{"compound": "orthorhombic intermetallic Co2Cu3", "space_group": "Immm, #71", "system": "(001) facet, 6.3 Å thick film", "method": "EAM (force field)", "surface formation energy [J/m²]": 2.32}
{"compound": "orthorhombic magnesium cadmium zinc oxide (MgCdZn2O4)", "space_group": "Amm2, #38", "method": "SevenNet-l3i5 (machine-learned potential)", "wavenumber of the lowest-lying optical phonon at the Brillouin zone centre (negative if imaginary) [cm⁻¹]": 46.00}